Task: estimate the r²SCAN result for monoclinic Mg2CrTaN4 [P2/m, #10].
Answer: B0 214 GPa

Q: What does r²SCAN give for SrMg8Pd4 [I4/mmm]?
A: The B0 is 66 GPa.